Compound	Symmetry	System	Functional	Result
TiYSbO6	#163	-	r2SCAN meta-GGA	heat of formation -2.84 eV per atom
Zn2NiSm	#63	(112) surface plane, non-spin-polarized	r2SCAN meta-GGA	γ_surf 1.30 J m-2
dizirconium carbide	#164	-	r2SCAN meta-GGA	atomic volume 17.4 A^3/atom
Ba4Ir3O10	P21/c	-	r2SCAN meta-GGA	shear modulus G 42 GPa; Young's modulus E 112 GPa